WCl5 adsorbed on Si-terminated tetragonal WSi2(112) precovered with 4.8 CH3 per nm² (1.24 nm² cell) was studied in optB88-vdW//rev-vdW-DF2 (remark: the same calculation in rev-vdW-DF2 missed its lab check on clean surfaces; an adsorbed state may be short-lived), where its binding energy to the surface (negative if bound) equals -0.83 eV.
Within ωB97M-V//r2SCAN+rVV10, WCl5 adsorbed on bare β-Ga2O3(010) (coverage 0.73 per nm², intact) (remark: not checked against measurements; the surface is metastable, as it has a lower form; at best metastable, as a reacted form is lower in r2SCAN+rVV10; a bond of the surface opens) is found to have a ΔE_ads (negative means binding) of -4.06 eV.
Within rev-vdW-DF2//r2SCAN+rVV10, bare m-ZrO₂(1̄11) with adsorbed SF₄ (adsorbed as the whole molecule, 0.75 per square nanometre) (remark: not checked against measurements; at best metastable, as a reacted form is lower in r2SCAN+rVV10) is found to have a ΔE_ads (negative means binding) of -0.78 eV.
Within r2SCAN+rVV10//rev-vdW-DF2, adsorbed SiH₃F on Ni–Si-terminated NiSi(010) (lattice constants ordered b < a < c) (remark: the same calculation in rev-vdW-DF2 missed its lab check) is found to have a binding energy to the surface (negative if bound) of -1.11 eV and a formation energy referenced to gas-phase HF, SiH₄ and H₂ of -2.26 eV.